Compound; Space group; System; Method; Remark; Indium-115 isotropic HFC constant [MHz]; ¹¹⁵In anisotropic HF coupling A_aniso (A∥ = A_iso + 2A_aniso) [MHz]
bixbyite In2O3; Ia-3; F on O's site next to interstitial F, charge +1, spin 1/2, about C1 symmetry, nucleus: In with 6 O at 2.09 to 2.22 Å, 2.09 Å from the atom with the most spin; HSE06 hybrid DFT; the isotropic part lacks core polarization; -295; 6.00